Simulation summary

* Zr2TiN3 (space group P2/m): PET-OMat-S (machine-learned potential) shear modulus (Hill average) 132.8 GPa, Young's modulus (Hill average) 336.3 GPa, Poisson's ratio (Hill average) 0.266, longitudinal speed of sound in a polycrystal 7.933 km/s, transverse speed of sound in a polycrystal 4.477 km/s, elastic Debye temperature 659.2 K
* Al4SbPAs2 (space group Pm), uniaxial strain ε = +1.5% along [001]: PET-MAD-S 1.6 (machine-learned potential) lowest optical phonon at the zone centre (negative if imaginary) 59.47 cm⁻¹
* MoCoAl10 (space group R-3), -1.5% uniaxial strain along [1-100]: EAM (force field) volume 16 Å³ per atom
* GaBAsSb (space group R3m): MACE-MPA-0 (machine-learned potential) formation energy 0.2 eV per atom
* GaP (space group P63/mmc): DFT (PBE) bulk modulus 85 GPa; vs measured: GaP (F-43m): bulk modulus 88 GPa (293 K)
* layered Li2MnO3, uniaxial strain ε = +1.6% along [010]: PBE+U magnetic moment 0.0 μB per atom
* MnCoSb4 (space group P2/m): DFT (PBEsol) volume 20 Å³ per atom
* HgZn3S4 (space group P3m1): DFT (PBE) volume 22 Å³ per atom